DFT results

Formula  Symmetry  Method  Density [g/cm³]  States at Fermi level [per eV per atom]  experiment
PtBi2  Fm-3m  DFT (PBEsol)  13.16  0.38  PtBi2 (pyrite, Pa-3): density 13.526 g/cm³ (298 K)